Relaxed structures from a DFT study of Re on Ga's site in Ga3AlAs4 (P-43m)

They can include metastable forms and reference structures, such as a clean host or a free molecule. Learned potentials proposed many of the starting structures, and made any amorphous part.

A periodic cell (Al6As24Ga17Re, charge +4), relaxed in r2SCAN:
48
Lattice="-5.6712 -5.6712 5.6712 -5.6712 5.6712 5.6712 -5.6712 0 -11.3425" pbc="T T T"
As -7.015 1.502 -7.157
Ga -8.441 -2.748 -5.736
Al -11.304 0.019 -5.69
Al -5.589 -0.023 -5.64
Ga -8.56 2.923 -5.614
As -7.057 -1.414 -4.254
As -9.912 1.4 -4.257
As -12.747 4.232 -4.254
As -10.001 -4.16 -4.177
As -12.737 -1.455 -4.187
Ga -8.435 0.038 -2.887
Re -11.342 -2.799 -2.829
Ga -2.826 -0.024 -2.835
Ga -11.33 2.829 -2.846
Ga -5.669 2.825 -2.805
As -9.953 -1.443 -1.464
As -7.063 -4.225 -1.443
As -4.239 -1.421 -1.419
As -12.762 1.416 -1.421
As -7.072 1.404 -1.394
As -9.93 4.232 -1.419
Ga -8.445 -2.889 0.043
Al -11.384 0.023 0.023
Al -5.646 -0.013 -0.003
Al -0.078 -0.017 -0.034
Ga -8.493 2.817 0.006
As -9.921 -4.228 1.433
As -12.74 -1.414 1.435
As -7.076 -1.398 1.404
As -9.888 1.387 1.406
As -4.264 1.438 1.448
As -7.094 4.246 1.415
Ga -5.665 -2.838 2.798
Ga -2.872 -0.06 2.761
Ga -8.508 -0.04 2.838
Ga -11.283 2.821 2.813
Ga -14.128 -0.052 2.92
Ga -5.723 2.815 2.853
As -7.083 -4.219 4.233
As -4.274 -1.417 4.247
As -9.938 -1.403 4.265
As -7.122 1.387 4.267
As -4.29 4.257 4.257
Ga -8.572 -2.895 5.616
Al -11.367 -0.012 5.67
Ga -8.522 2.818 5.664
As -9.939 1.404 7.066
Ga -8.579 0.043 8.565

A periodic cell (Al6As24Ga17Re, charge +2, atomic moments summing to 1.7 μB), relaxed in r2SCAN with forces of up to 0.12 eV/Å left:
48
Lattice="-5.6712 -5.6712 5.6712 -5.6712 5.6712 5.6712 -5.6712 0 -11.3425" pbc="T T T"
As -7.071 1.444 -7.112
Ga -8.475 -2.775 -5.708
Al -11.307 0.022 -5.691
Al -5.611 -0.005 -5.66
Ga -8.536 2.894 -5.636
As -7.068 -1.409 -4.264
As -9.922 1.422 -4.256
As -9.95 -4.218 -4.221
As -12.745 -1.438 -4.231
Ga -8.463 0.033 -2.886
Re -11.345 -2.823 -2.829
Ga -14.214 0.032 -2.786
Ga -2.831 -0.017 -2.837
Ga -5.666 2.833 -2.819
Ga -11.339 2.852 -2.836
As -9.937 -1.434 -1.438
As -4.249 -1.422 -1.421
As -12.758 1.428 -1.413
As -7.084 1.409 -1.413
As -9.915 4.237 -1.408
Ga -8.469 -2.888 0.031
Al -11.376 0.023 0.022
Al -5.667 -0.014 -0.01
Al -0.059 -0.002 -0.01
Ga -8.489 2.822 0.008
As -9.92 -4.248 1.436
As -12.754 -1.408 1.433
As -7.088 -1.413 1.408
As -9.905 1.402 1.411
As -4.276 1.419 1.423
As -7.087 4.248 1.419
Ga -5.668 -2.841 2.814
Ga -8.504 -0.019 2.834
Ga -2.854 -0.026 2.777
Ga -11.316 2.828 2.824
Ga -5.692 2.832 2.847
Ga -14.156 -0.021 2.895
As -7.088 -4.245 4.234
As -4.259 -1.41 4.243
As -9.92 -1.411 4.262
As -12.734 1.421 4.251
As -7.1 1.4 4.258
As -4.273 4.266 4.267
Ga -8.542 -2.89 5.638
Al -11.343 -0.013 5.681
Ga -8.518 2.821 5.657
As -9.92 1.408 7.08
As -7.094 4.235 7.079

A periodic cell (Al6As24Ga17Re), relaxed in r2SCAN with forces of up to 0.13 eV/Å left:
48
Lattice="-5.6712 -5.6712 5.6712 -5.6712 5.6712 5.6712 -5.6712 0 -11.3425" pbc="T T T"
As -7.073 1.435 -7.101
Ga -8.499 -2.823 -5.681
Al -11.331 0.007 -5.673
Al -5.652 -0.002 -5.67
Ga -8.513 2.848 -5.661
As -7.082 -1.412 -4.26
As -9.925 1.421 -4.253
As -9.947 -4.227 -4.232
As -12.732 -1.441 -4.227
Re -11.347 -2.838 -2.829
Ga -14.181 0.007 -2.824
Ga -8.496 0.007 -2.85
Ga -2.833 -0.005 -2.836
Ga -11.34 2.845 -2.834
As -15.599 -1.409 -1.407
As -9.951 -1.44 -1.445
As -4.251 -1.421 -1.416
As -12.757 1.422 -1.416
As -7.082 1.416 -1.422
As -9.916 4.25 -1.414
Ga -8.497 -2.845 -0.005
Al -11.352 0.006 0.002
Al -5.671 -0.005 -0.003
Al -0.018 0.001 0.003
Ga -8.499 2.829 -0.002
As -9.913 -4.254 1.418
As -12.757 -1.411 1.421
As -7.092 -1.419 1.413
As -9.918 1.412 1.415
As -4.261 1.413 1.412
As -7.084 4.249 1.419
Ga -11.332 -2.836 2.83
Ga -5.673 -2.836 2.837
Ga -14.175 0.003 2.842
Ga -8.504 -0.008 2.834
Ga -2.837 -0.002 2.829
Ga -11.338 2.835 2.831
Ga -5.665 2.836 2.839
As -7.094 -4.252 4.251
As -9.919 -1.417 4.256
As -4.255 -1.412 4.254
As -12.744 1.414 4.257
As -7.088 1.412 4.252
Ga -8.51 -2.842 5.67
Al -11.339 -0.004 5.676
Ga -8.507 2.828 5.67
As -9.924 1.416 7.091
As -7.093 4.248 7.088

A periodic cell (Al6As24Ga17Re, charge -2), relaxed in r2SCAN with forces of up to 0.14 eV/Å left:
48
Lattice="-5.6712 -5.6712 5.6712 -5.6712 5.6712 5.6712 -5.6712 0 -11.3425" pbc="T T T"
As -7.075 -1.395 -9.924
As -7.249 1.338 -6.953
Al -11.318 -5.619 -5.654
Ga -8.492 -2.886 -5.675
Al -11.325 -0.011 -5.651
Al -5.67 -0.005 -5.649
Ga -8.552 2.881 -5.629
As -7.087 -1.426 -4.259
As -9.966 -4.148 -4.205
As -12.596 -1.508 -4.183
As -9.93 1.422 -4.227
Ga -14.114 -0.044 -2.893
Ga -8.518 -0.032 -2.808
Ga -2.838 0.01 -2.846
Ga -11.344 2.828 -2.824
Re -11.471 -3.025 -2.7
As -10.002 -1.52 -1.536
As -15.593 -1.38 -1.416
As -4.254 -1.417 -1.422
As -12.741 1.402 -1.443
As -7.077 1.445 -1.437
As -9.922 4.283 -1.43
Ga -8.52 -2.8 -0.054
Al -11.307 -0.033 -0.065
Al -5.663 0.033 -0.012
Ga -8.501 2.859 -0.022
As -9.912 -4.237 1.402
As -12.735 -1.397 1.406
As -7.083 -1.403 1.392
As -9.92 1.42 1.39
As -4.246 1.436 1.411
As -7.075 4.266 1.408
Ga -11.319 -2.818 2.832
Ga -5.681 -2.839 2.836
Ga -14.182 0.04 2.783
Ga -8.49 0.027 2.815
Ga -2.878 -0.023 2.83
Ga -11.356 2.829 2.824
Ga -5.655 2.85 2.843
As -7.107 -4.25 4.251
As -9.89 -1.396 4.255
As -4.265 -1.445 4.262
As -12.748 1.409 4.261
As -7.071 1.422 4.255
Ga -8.452 -2.782 5.704
Al -11.32 0.017 5.666
Ga -8.492 2.853 5.67
As -9.906 1.427 7.09

A periodic cell (Al6As24Ga17Re, charge -2, atomic moments summing to 1.3 μB), relaxed in r2SCAN with forces of up to 0.11 eV/Å left:
48
Lattice="-5.6712 -5.6712 5.6712 -5.6712 5.6712 5.6712 -5.6712 0 -11.3425" pbc="T T T"
As -7.079 -1.39 -9.906
Ga -8.503 0.034 -8.464
As -9.904 -1.421 -7.068
As -7.086 1.473 -7.073
As -9.932 4.254 -7.07
Al -11.323 -5.638 -5.655
Ga -8.469 -2.876 -5.686
Al -11.356 -0.035 -5.651
Al -5.687 0.023 -5.676
Ga -8.537 2.798 -5.653
As -7.076 -1.425 -4.265
As -9.928 -4.179 -4.248
As -9.941 1.381 -4.227
Re -11.359 -2.85 -2.84
Ga -5.676 -2.835 -2.832
Ga -8.52 -0.059 -2.805
Ga -2.833 -0.001 -2.836
Ga -11.337 2.821 -2.835
As -7.082 -4.252 -1.403
As -9.941 -1.517 -1.425
As -4.253 -1.415 -1.405
As -12.735 1.382 -1.446
As -7.087 1.425 -1.432
As -9.929 4.282 -1.432
Ga -8.482 -2.813 0.021
Al -11.321 -0.042 -0.027
Al -5.675 0.016 0.007
Ga -8.514 2.85 -0.024
As -9.91 -4.258 1.418
As -12.775 -1.42 1.398
As -9.927 1.422 1.406
As -4.25 1.423 1.405
As -7.084 4.256 1.407
As -7.064 -1.4 1.45
Ga -11.35 -2.826 2.804
Ga -14.178 0.037 2.795
Ga -8.502 0.022 2.836
Ga -5.658 2.842 2.834
Ga -5.659 -2.822 2.864
As -9.948 -1.4 4.22
As -7.097 -4.256 4.252
As -7.078 1.429 4.263
Ga -8.527 -2.813 5.642
Al -11.334 0.014 5.667
Ga -8.492 2.853 5.694
As -7.081 -1.493 7.077
As -9.924 1.43 7.101
Ga -8.494 -0.047 8.475

A periodic cell (Al6As24Ga17Re, charge -4), relaxed in r2SCAN:
48
Lattice="-5.6712 -5.6712 5.6712 -5.6712 5.6712 5.6712 -5.6712 0 -11.3425" pbc="T T T"
As -7.079 -1.367 -9.884
Ga -8.519 0.059 -8.434
As -9.896 -1.444 -7.053
As -7.102 1.488 -7.054
As -9.921 4.238 -7.053
Al -11.32 -5.626 -5.655
Ga -8.444 -2.933 -5.707
Al -5.695 0.036 -5.679
Al -11.364 -0.072 -5.636
Ga -8.56 2.745 -5.633
As -9.922 -4.161 -4.272
As -12.703 -1.577 -4.251
As -7.089 -1.44 -4.285
As -9.958 1.332 -4.198
Re -11.357 -2.923 -2.836
Ga -5.692 -2.834 -2.841
Ga -8.529 -0.11 -2.759
Ga -2.842 -0.002 -2.839
Ga -11.338 2.796 -2.839
As -12.71 1.335 -1.476
As -9.931 4.303 -1.453
As -7.088 -4.25 -1.399
As -9.981 -1.594 -1.437
As -4.281 -1.392 -1.402
As -7.091 1.463 -1.435
Ga -8.479 -2.791 0.027
Al -11.305 -0.077 -0.042
Al -5.691 0.048 0.012
Ga -8.513 2.898 -0.028
As -9.915 -4.257 1.419
As -12.78 -1.439 1.381
As -9.928 1.442 1.383
As -4.246 1.426 1.401
As -7.065 4.28 1.407
As -7.063 -1.351 1.477
Ga -11.341 -2.8 2.802
Ga -14.166 0.063 2.763
Ga -8.499 0.083 2.842
Ga -5.646 2.844 2.841
Ga -5.667 -2.803 2.866
As -7.098 -4.261 4.243
As -9.948 -1.356 4.203
As -7.072 1.451 4.293
Ga -8.523 -2.8 5.637
Al -11.322 0.043 5.663
Ga -8.493 2.902 5.695
As -9.917 1.463 7.102
Ga -8.477 -0.096 8.431

A periodic cell (Al6As24Ga17Re, charge -4, atomic moments summing to 1.3 μB), relaxed in r2SCAN with forces of up to 0.11 eV/Å left:
48
Lattice="-5.6712 -5.6712 5.6712 -5.6712 5.6712 5.6712 -5.6712 0 -11.3425" pbc="T T T"
As -7.08 -1.376 -9.897
Ga -8.535 -0.002 -8.431
As -7.131 1.433 -7.069
As -9.952 -1.452 -7.039
Al -11.312 -5.634 -5.653
Ga -8.463 -2.887 -5.675
Al -5.703 0.034 -5.684
Ga -8.542 2.783 -5.673
Al -11.372 -0.04 -5.61
As -9.879 -4.231 -4.274
As -7.091 -1.41 -4.257
As -12.654 -1.54 -4.185
As -9.938 1.38 -4.212
Re -11.344 -3.003 -2.837
Ga -5.7 -2.831 -2.831
Ga -8.542 -0.067 -2.756
Ga -2.839 0.002 -2.835
Ga -11.338 2.811 -2.838
As -10.022 -1.549 -1.493
As -12.732 1.381 -1.461
As -7.101 -4.259 -1.413
As -15.596 -1.41 -1.413
As -4.272 -1.401 -1.401
As -7.075 1.465 -1.428
As -9.932 4.295 -1.441
Al -11.298 -0.041 -0.062
Ga -8.524 -2.779 -0.029
Al -5.679 0.048 0.012
Ga -8.517 2.876 -0.023
As -9.907 -4.253 1.407
As -12.729 -1.451 1.366
As -7.09 -1.369 1.441
As -9.941 1.447 1.404
As -4.235 1.416 1.416
As -7.073 4.27 1.406
Ga -11.317 -2.815 2.815
Ga -14.148 0 2.759
Ga -8.501 0.083 2.839
Ga -5.643 2.841 2.83
Ga -5.694 -2.82 2.856
As -9.919 -1.37 4.234
As -7.108 -4.255 4.263
As -7.064 1.451 4.273
Ga -8.481 -2.777 5.698
Al -11.333 0.043 5.662
Ga -8.494 2.879 5.694
As -9.936 1.461 7.097
Ga -8.464 -0.062 8.429

A periodic cell (Al6As24Ga17Re, charge -3, atomic moments summing to 0.6 μB), relaxed in r2SCAN with forces of up to 0.11 eV/Å left:
48
Lattice="-5.6712 -5.6712 5.6712 -5.6712 5.6712 5.6712 -5.6712 0 -11.3425" pbc="T T T"
As -7.08 -1.372 -9.9
Ga -8.521 0.038 -8.453
As -9.913 -1.431 -7.061
As -9.927 4.257 -7.069
As -7.14 1.469 -7.036
Al -11.316 -5.626 -5.659
Ga -8.443 -2.886 -5.711
Al -5.695 0.035 -5.674
Al -11.357 -0.054 -5.626
Ga -8.567 2.795 -5.631
As -9.891 -4.173 -4.286
As -7.088 -1.418 -4.272
As -12.672 -1.562 -4.219
As -9.952 1.368 -4.202
Re -11.357 -2.978 -2.823
Ga -5.683 -2.826 -2.844
Ga -8.536 -0.083 -2.771
Ga -2.838 0.005 -2.836
Ga -11.338 2.82 -2.836
As -9.997 -1.566 -1.466
As -12.722 1.367 -1.474
As -7.078 -4.249 -1.408
As -4.262 -1.405 -1.401
As -7.089 1.448 -1.435
As -9.929 4.3 -1.441
Al -11.313 -0.056 -0.052
Ga -8.499 -2.8 -0.004
Al -5.684 0.037 0.006
Ga -8.514 2.87 -0.027
As -9.912 -4.25 1.416
As -12.766 -1.424 1.389
As -7.077 -1.382 1.443
As -9.933 1.433 1.393
As -4.255 1.426 1.411
As -7.079 4.268 1.405
Ga -11.339 -2.811 2.814
Ga -14.166 0.047 2.777
Ga -8.499 0.059 2.836
Ga -5.657 2.848 2.842
Ga -5.671 -2.816 2.856
As -9.928 -1.381 4.229
As -7.101 -4.253 4.251
As -7.071 1.436 4.281
Ga -8.505 -2.8 5.67
Al -11.326 0.032 5.667
Ga -8.494 2.871 5.697
As -9.918 1.443 7.104
Ga -8.466 -0.083 8.439

A periodic cell (Al6As24Ga17Re, charge -3, atomic moments summing to 1.9 μB), relaxed in r2SCAN with forces of up to 0.11 eV/Å left:
48
Lattice="-5.6712 -5.6712 5.6712 -5.6712 5.6712 5.6712 -5.6712 0 -11.3425" pbc="T T T"
As -7.084 -1.402 -9.909
Ga -8.511 -0.007 -8.437
As -7.065 1.431 -7.109
As -9.94 -1.445 -7.046
Al -5.705 0.005 -5.68
Ga -8.502 2.778 -5.701
Ga -8.505 -2.891 -5.642
Al -11.366 -0.018 -5.638
As -9.943 -4.242 -4.235
As -12.722 -1.457 -4.222
As -7.092 -1.424 -4.244
As -9.931 1.402 -4.241
Re -11.341 -2.859 -2.841
Ga -5.695 -2.838 -2.818
Ga -8.525 -0.024 -2.795
Ga -2.835 0.003 -2.836
Ga -11.34 2.814 -2.834
As -9.964 -1.462 -1.452
As -7.106 -4.267 -1.411
As -4.264 -1.405 -1.406
As -12.747 1.403 -1.429
As -7.066 1.448 -1.425
As -9.926 4.27 -1.429
Ga -8.517 -2.791 -0.022
Al -16.979 0.004 0.012
Al -11.31 -0.017 -0.031
Al -5.673 0.026 0.016
Ga -8.512 2.854 -0.015
As -9.909 -4.264 1.401
As -12.739 -1.446 1.375
As -7.083 -1.395 1.444
As -9.935 1.441 1.421
As -4.23 1.408 1.413
As -7.075 4.265 1.408
Ga -11.325 -2.826 2.802
Ga -14.17 -0.007 2.766
Ga -8.504 0.04 2.838
Ga -5.645 2.833 2.819
Ga -5.685 -2.825 2.868
As -9.929 -1.397 4.23
As -4.246 4.246 4.246
As -7.098 -4.265 4.267
As -7.073 1.441 4.254
Ga -8.487 -2.791 5.687
Al -11.336 0.025 5.658
Ga -8.498 2.856 5.686
As -9.944 1.45 7.095
Ga -8.485 -0.019 8.466

A periodic cell (Al6As24Ga17Re, charge -1, atomic moments summing to 0.7 μB), relaxed in r2SCAN with forces of up to 0.10 eV/Å left:
48
Lattice="-5.6712 -5.6712 5.6712 -5.6712 5.6712 5.6712 -5.6712 0 -11.3425" pbc="T T T"
As -7.087 -1.396 -9.916
Ga -8.523 0.007 -8.484
As -9.929 -1.423 -7.075
As -7.135 1.451 -7.055
Al -11.335 -5.651 -5.666
Ga -8.462 -2.845 -5.704
Al -5.678 0.016 -5.672
Al -11.34 -0.016 -5.646
Ga -8.549 2.83 -5.638
As -9.888 -4.207 -4.277
As -7.083 -1.413 -4.263
As -12.693 -1.482 -4.201
As -9.938 1.405 -4.223
Re -11.347 -2.938 -2.829
Ga -5.67 -2.831 -2.844
Ga -8.515 -0.029 -2.817
Ga -2.834 0.007 -2.836
Ga -11.34 2.84 -2.835
As -9.985 -1.483 -1.475
As -15.596 -1.408 -1.407
As -4.252 -1.414 -1.415
As -12.739 1.407 -1.446
As -7.088 1.426 -1.43
As -9.924 4.276 -1.424
Ga -8.51 -2.822 -0.024
Al -11.337 -0.017 -0.026
Al -5.676 0.012 -0.003
Ga -8.506 2.848 -0.013
As -9.912 -4.249 1.411
As -12.755 -1.419 1.407
As -7.095 -1.41 1.411
As -9.922 1.418 1.404
As -4.262 1.417 1.416
As -7.083 4.258 1.417
Ga -11.331 -2.829 2.827
Ga -5.679 -2.83 2.842
Ga -14.164 0.012 2.814
Ga -8.504 0.012 2.834
Ga -5.665 2.842 2.845
As -7.098 -4.249 4.259
As -9.915 -1.409 4.258
As -12.744 1.416 4.257
As -7.083 1.417 4.266
Ga -8.499 -2.82 5.691
Al -11.333 0.011 5.675
Ga -8.501 2.847 5.682
As -9.92 1.426 7.099
Ga -8.488 -0.026 8.485

A periodic cell (Al6As24Ga17Re, charge -1, atomic moments summing to 2.2 μB), relaxed in r2SCAN:
48
Lattice="-5.6712 -5.6712 5.6712 -5.6712 5.6712 5.6712 -5.6712 0 -11.3425" pbc="T T T"
As -7.08 -1.391 -9.912
Ga -8.501 0.033 -8.479
As -9.901 -1.419 -7.079
As -7.11 1.482 -7.061
As -9.94 4.256 -7.066
Al -11.344 -5.636 -5.665
Ga -8.452 -2.858 -5.713
Al -11.343 -0.043 -5.651
Al -5.668 0.035 -5.678
Ga -8.559 2.813 -5.63
As -9.908 -4.183 -4.282
As -7.072 -1.415 -4.276
As -9.948 1.377 -4.218
Re -11.339 -2.837 -2.83
Ga -8.501 -0.044 -2.812
Ga -2.834 -0.012 -2.836
Ga -11.34 2.831 -2.835
As -12.733 1.379 -1.453
As -9.894 -1.491 -1.384
As -4.252 -1.419 -1.406
As -7.084 1.423 -1.428
As -9.928 4.281 -1.43
Ga -8.454 -2.834 0.045
Al -11.337 -0.039 -0.017
Al -5.673 0.009 0.006
Ga -8.512 2.848 -0.022
As -9.908 -4.253 1.426
As -12.782 -1.418 1.408
As -9.924 1.417 1.399
As -4.26 1.422 1.413
As -7.084 4.251 1.409
As -7.06 -1.402 1.454
Ga -11.354 -2.827 2.81
Ga -14.181 0.039 2.807
Ga -8.505 0.018 2.835
Ga -11.337 2.84 2.827
Ga -5.67 2.837 2.844
Ga -5.655 -2.829 2.858
As -7.102 -4.252 4.243
As -9.949 -1.402 4.219
As -12.746 1.423 4.259
As -7.083 1.415 4.274
Ga -8.552 -2.831 5.625
Al -11.337 0.008 5.666
Ga -8.497 2.847 5.691
As -7.111 -1.498 7.062
As -9.925 1.422 7.097
Ga -8.507 -0.045 8.481

A periodic cell (Al6As24Ga17Re, charge +1, atomic moments summing to 0.9 μB), relaxed in r2SCAN with forces of up to 0.11 eV/Å left:
48
Lattice="-5.6712 -5.6712 5.6712 -5.6712 5.6712 5.6712 -5.6712 0 -11.3425" pbc="T T T"
As -7.072 1.434 -7.117
Ga -8.489 -2.802 -5.699
Al -11.309 0.006 -5.683
Al -5.625 -0.004 -5.668
Ga -8.513 2.863 -5.647
As -7.075 -1.411 -4.269
As -9.918 1.416 -4.255
As -9.934 -4.23 -4.223
As -12.743 -1.445 -4.226
Ga -8.477 0.014 -2.863
Re -11.338 -2.833 -2.833
Ga -14.192 0.02 -2.815
Ga -2.823 -0.019 -2.841
Ga -11.333 2.846 -2.838
As -15.593 -1.408 -1.404
As -9.932 -1.442 -1.447
As -4.245 -1.427 -1.427
As -12.755 1.424 -1.418
As -7.075 1.411 -1.425
As -9.909 4.243 -1.413
Ga -8.476 -2.876 0.009
Al -11.365 0.009 0.007
Al -5.662 -0.01 -0.014
Al -0.032 -0.002 -0.008
Ga -8.484 2.824 -0.003
As -9.909 -4.258 1.425
As -12.748 -1.415 1.427
As -7.087 -1.418 1.401
As -9.901 1.4 1.403
As -4.262 1.411 1.417
As -7.075 4.241 1.418
Ga -11.323 -2.84 2.839
Ga -5.669 -2.841 2.816
Ga -8.496 -0.018 2.829
Ga -2.835 -0.018 2.803
Ga -11.321 2.827 2.815
Ga -5.668 2.83 2.849
Ga -14.16 -0.01 2.862
As -7.084 -4.254 4.236
As -4.255 -1.416 4.24
As -12.73 1.413 4.248
As -9.91 -1.417 4.257
As -7.088 1.399 4.255
Ga -8.521 -2.877 5.649
Al -11.334 -0.011 5.676
Ga -8.506 2.823 5.657
As -9.918 1.413 7.08
As -7.086 4.239 7.077

A periodic cell (Al6As24Ga17Re, charge +3, atomic moments summing to 0.9 μB), relaxed in r2SCAN with forces of up to 0.17 eV/Å left:
48
Lattice="-5.6712 -5.6712 5.6712 -5.6712 5.6712 5.6712 -5.6712 0 -11.3425" pbc="T T T"
As -7.015 1.437 -7.135
Ga -8.439 -2.766 -5.722
Al -11.3 0.023 -5.705
Al -5.587 -0.02 -5.656
Ga -8.553 2.902 -5.63
As -7.047 -1.42 -4.263
As -9.914 1.4 -4.257
As -9.991 -4.224 -4.21
As -12.715 -1.435 -4.217
Ga -8.434 0.029 -2.896
Re -11.339 -2.818 -2.832
Ga -2.822 -0.023 -2.843
Ga -11.33 2.844 -2.844
Ga -5.661 2.826 -2.819
As -9.953 -1.433 -1.454
As -4.243 -1.417 -1.423
As -12.752 1.409 -1.419
As -7.074 1.404 -1.413
As -9.906 4.232 -1.421
Ga -8.45 -2.898 0.04
Al -11.366 0.026 0.03
Al -5.659 -0.016 -0.01
Al -0.073 -0.013 -0.025
Ga -8.475 2.817 0.007
As -9.913 -4.243 1.434
As -12.739 -1.419 1.421
As -7.078 -1.412 1.405
As -9.892 1.402 1.408
As -4.273 1.421 1.427
As -7.078 4.249 1.411
Ga -5.663 -2.845 2.809
Ga -2.871 -0.05 2.76
Ga -8.496 -0.022 2.83
Ga -11.293 2.825 2.824
Ga -5.698 2.828 2.84
Ga -14.122 -0.039 2.902
As -7.087 -4.237 4.231
As -4.261 -1.424 4.248
As -12.722 1.428 4.241
As -9.919 -1.408 4.255
As -7.094 1.4 4.254
As -4.282 4.257 4.263
Ga -8.557 -2.899 5.621
Ga -8.523 2.814 5.645
Al -11.341 -0.015 5.672
As -9.922 1.407 7.073
As -7.088 4.227 7.08
Ga -8.566 0.032 8.562

A periodic cell (Al12As48Ga35Re, charge -1, atomic moments summing to 0.7 μB), relaxed in r2SCAN:
96
Lattice="5.6712 11.3425 5.6712 5.6712 5.6712 -11.3425 -5.6712 11.3425 -5.6712" pbc="T T T"
As 1.361 18.471 -15.524
Ga 0.004 14.188 -14.174
Ga 2.816 22.652 -14.159
As 1.426 15.604 -12.76
As 4.255 18.429 -12.753
As 4.248 24.092 -12.757
Al 5.675 5.682 -11.322
Ga 2.832 14.173 -11.347
Al 0.008 17.009 -11.334
Ga 2.841 19.863 -11.339
Al 5.673 22.685 -11.336
As 4.226 9.936 -9.961
As 1.405 12.765 -9.927
As 7.084 12.751 -9.924
As -1.426 15.6 -9.918
As 4.252 15.596 -9.926
As 1.423 18.434 -9.924
As 7.082 18.431 -9.929
As 4.26 21.278 -9.917
Ga 2.852 5.691 -8.48
Ga 0.007 8.503 -8.509
Re 5.616 8.553 -8.548
Ga -2.833 11.342 -8.501
Ga 2.825 11.345 -8.515
Ga -0.011 14.177 -8.504
Ga 5.672 14.172 -8.506
Ga 2.835 17.014 -8.504
Ga 8.506 17.014 -8.505
Ga 5.667 19.854 -8.509
Ga 2.84 22.691 -8.504
As 4.34 7.114 -7.114
As 7.048 9.845 -7.117
As 1.421 9.925 -7.093
As -1.413 12.753 -7.081
As 4.256 12.753 -7.089
As 1.415 15.598 -7.087
As 7.092 15.593 -7.087
As 4.259 18.429 -7.084
As 9.923 18.428 -7.087
As 1.416 21.27 -7.091
As 7.073 21.278 -7.103
As 4.255 24.11 -7.084
Ga 2.832 2.836 -5.665
Al 0.002 5.665 -5.667
Ga -2.828 8.509 -5.67
Ga 2.854 8.481 -5.695
Al 0.01 11.331 -5.676
Al 5.673 11.311 -5.683
Ga -2.854 14.15 -5.651
Ga 2.836 14.169 -5.675
Ga 8.516 14.175 -5.661
Al -0.004 17.004 -5.662
Al 5.678 17.009 -5.667
Ga 2.835 19.847 -5.671
Ga 8.486 19.852 -5.692
Al 5.669 22.684 -5.67
As 1.424 7.081 -4.259
As -1.404 9.925 -4.264
As 4.245 9.923 -4.255
As 7.082 12.748 -4.27
As 1.416 12.758 -4.256
As -1.424 15.594 -4.256
As 4.253 15.595 -4.256
As 1.413 18.433 -4.253
As 7.089 18.43 -4.259
As 4.252 21.268 -4.253
As 9.919 15.604 -4.249
Ga -2.836 11.353 -2.855
Ga -0.001 2.834 -2.827
Ga -2.837 5.675 -2.836
Ga 2.832 5.664 -2.826
Ga 0.008 8.503 -2.85
Ga 5.668 8.502 -2.839
Ga 2.839 11.339 -2.834
Ga -0.008 14.173 -2.834
Ga 5.674 14.169 -2.841
Ga 2.838 17.013 -2.832
Ga -0.003 19.845 -2.824
As 1.418 4.25 -1.414
As -1.41 7.094 -1.425
As 4.257 7.084 -1.411
As 1.42 9.922 -1.417
As 4.257 12.759 -1.412
As 1.415 15.599 -1.419
As 7.084 15.595 -1.419
As 4.259 18.43 -1.416
As 1.413 21.275 -1.411
Al -0.002 5.672 -0.012
Ga 2.833 8.494 0.007
Al -0.002 11.337 -0.004
Al 5.673 11.336 0.003
Ga 2.835 14.178 0.003
As 4.252 9.924 1.419
As 7.083 12.759 1.418
As 4.253 15.598 1.419
As 1.417 18.439 1.413

A periodic cell (Al12As48Ga35Re, charge +2, atomic moments summing to 1.7 μB), relaxed in r2SCAN:
96
Lattice="5.6712 11.3425 5.6712 5.6712 5.6712 -11.3425 -5.6712 11.3425 -5.6712" pbc="T T T"
As 1.393 18.465 -15.56
Ga 2.862 16.985 -14.12
As 4.247 12.75 -12.755
As 1.409 15.574 -12.755
As 4.248 24.101 -12.75
Ga 2.853 14.182 -11.327
Al 0.038 17.003 -11.327
Al 5.679 17.019 -11.33
Ga 2.87 19.805 -11.299
As 4.267 9.9 -9.891
As 1.414 12.761 -9.933
As 7.083 12.783 -9.926
As -1.421 15.603 -9.94
As 4.257 15.611 -9.919
As 1.409 18.434 -9.906
As 4.256 21.284 -9.919
As 7.086 24.098 -9.924
Re 5.668 8.518 -8.509
Ga 0.001 14.194 -8.498
Ga 5.672 14.2 -8.502
Ga 2.843 17.017 -8.493
Ga 5.671 19.837 -8.504
Ga 2.827 22.682 -8.499
Ga 5.667 25.501 -8.508
Ga 2.798 11.386 -8.448
As 4.271 7.128 -7.123
As 1.389 9.927 -7.089
As 7.068 9.892 -7.118
As -1.43 12.756 -7.087
As 4.256 12.785 -7.081
As 1.414 15.607 -7.082
As 7.085 15.61 -7.083
As 4.251 18.44 -7.08
As 1.414 21.276 -7.078
As 7.086 21.283 -7.085
As 4.252 24.097 -7.089
Al -0.01 11.357 -5.656
Al 5.63 11.362 -5.654
Ga -2.81 14.232 -5.7
Ga 2.825 14.194 -5.657
Ga 8.487 14.174 -5.682
Al 0.008 17.034 -5.669
Al 5.659 17.014 -5.676
Al 11.296 17.001 -5.686
Ga 8.472 19.801 -5.707
Ga 2.827 19.853 -5.669
Al 5.66 22.683 -5.666
Ga 2.835 25.513 -5.677
Ga 2.802 8.564 -5.637
As 1.413 7.084 -4.259
As -1.428 9.926 -4.254
As 1.413 12.765 -4.252
As 7.09 12.751 -4.26
As -1.4 15.6 -4.252
As 4.252 15.608 -4.253
As 9.922 15.579 -4.256
As 4.243 21.275 -4.255
As 4.254 9.935 -4.236
As 1.414 18.442 -4.245
As 7.068 18.438 -4.25
Ga 8.474 16.984 -2.883
Ga 2.852 5.688 -2.837
Ga 0.008 8.518 -2.82
Ga 5.673 8.518 -2.818
Ga 2.831 11.365 -2.822
Ga 0.022 14.192 -2.826
Ga 5.662 14.179 -2.85
Ga 2.831 17.02 -2.835
Ga -0.01 19.857 -2.837
Ga 5.641 19.851 -2.838
Ga 2.82 22.687 -2.842
As 1.412 4.26 -1.439
As 4.256 7.097 -1.411
As 1.419 9.938 -1.411
As -1.4 12.77 -1.417
As 4.258 12.772 -1.413
As 1.423 15.61 -1.41
As 7.089 15.596 -1.413
As 4.243 18.435 -1.414
As 1.411 21.279 -1.404
Al 0.042 5.693 -0.017
Ga 2.847 8.524 -0.003
Al 5.669 11.351 -0.003
Ga 2.836 14.186 -0.002
Al 0.001 17.013 -0.002
Al 5.662 17.019 -0.011
Ga 2.825 19.846 0.003
As 4.259 9.936 1.416
As 1.422 12.768 1.417
As 7.085 12.763 1.412
As 4.255 15.604 1.408
Ga 2.864 5.707 2.786
Ga 2.826 11.335 2.825
Ga 5.667 14.181 2.812
Ga 2.837 17.009 2.827
As 4.255 12.762 4.234
